rev-vdW-DF2//r²SCAN+rVV10 predicts that the reaction O-H* + Al(acac)3 → O-Al(acac)2* + Hacac (first ligand exchange) on α-cristobalite SiO₂(101) at a hydroxyl coverage of 4.9 nm⁻² (one OH per silanol Si) (1.63 nm² cell) (remark: not checked against measurements) has a reactant E_ad (negative for exothermic adsorption) of -1.35 eV, an E_rxn (non-interacting reactants to non-interacting products) of -0.63 eV, a ΔE (separated reactants → adsorbed products, before desorption) of -1.27 eV and an energy change on desorption of the product molecule (adsorbed → gas) of 0.64 eV.